[r²SCAN] Zn2Ga4Al5 intermetallic (space group P-1): 3p orbital population per Al atom (occupied states) = 2.2, band center ε_3p − EF of occupied Al states = -4.53 eV
[r²SCAN] Ce2PdGa12 intermetallic (space group P4/nbm): shortest Ga–Ga distance = 2.45 Å, minimum palladium–gallium bond distance d_min = 2.55 Å, minimum cerium–gallium bond distance d_min = 3.20 Å
[r²SCAN] KIn3 (space group Cmcm): volume = 29.6 Å³/atom
[r²SCAN] BaPd2In2 intermetallic (space group P4/nmm): reflectivity at 450 nm = 43 %, reflectivity at 550 nm = 67 %, reflectivity at 633 nm = 69 %, reflectivity at 650 nm = 69 %
[r²SCAN] Au2Y2GeSi (space group P3m1): average Bader volume of Y = 15.3 Å^3, average Bader volume of Au = 26.3 Å^3, average Bader volume of Ge = 21.2 Å^3, average Bader volume of Si = 20.1 Å^3
[r²SCAN] η-Ni3W3C: plasma energy = 1.95 eV, √⟨v_F²⟩ = 1.46 ×10⁵ m/s, ρ0λ product = 20.6 ×10⁻¹⁶ Ω m²
[r²SCAN] Cr3Fe2Si2 (space group R3m): formation enthalpy = -0.06 eV/atom
[r²SCAN] ScPt2Sn intermetallic (space group Cmcm): 5p orbital population per Sn atom (occupied states) = 2.8, band center ε_5p − EF of occupied Sn states = -3.87 eV
[HSE06] Li4TiOsO6 (space group C2): calculated Eg = 2.18 eV
[r²SCAN] SrPd8Zn4 intermetallic (space group I4/mmm): interband imaginary permittivity ε″ at 0.5 eV = 63, interband imaginary permittivity ε″ at 0.75 eV = 39, interband imaginary permittivity ε″ at 1 eV = 29, interband imaginary permittivity ε″ at 1.25 eV = 22, interband imaginary permittivity ε″ at 1.5 eV = 22, interband imaginary permittivity ε″ at 2 eV = 17
[r²SCAN] TaNbMo3 intermetallic (space group C2/m): volume = 16.4 Å³/atom
[r²SCAN] HfCu6Al intermetallic (space group Pmm2): real part ε1 of the complex permittivity for 633 nm light = -5.9, imaginary permittivity ε″ at 633 nm = 21
[r²SCAN] BaZn4 intermetallic (space group I4/mmm) (remark: elastically unstable): density = 6.02 g cm⁻³
[r²SCAN] Rh2PtZn4 intermetallic (space group I4/mmm): real part ε1 of the complex permittivity for 633 nm light = -0.07, imaginary permittivity ε″ at 633 nm = 29
[r²SCAN] HfPt9Sn2 (space group P4/mmm): Hf 5d PDOS at EF (states/eV/Hf atom) = 0.023, Pt 5d PDOS at EF (states/eV/Pt atom) = 0.33, Sn 5s PDOS at EF (states/eV/Sn atom) = 0.002, Sn 5p PDOS at EF (states/eV/Sn atom) = 0.088
[r²SCAN] Cu3Se2S (space group Cmcm): minimum copper–sulfur bond distance d_min = 2.23 Å, minimum copper–selenium bond distance d_min = 2.37 Å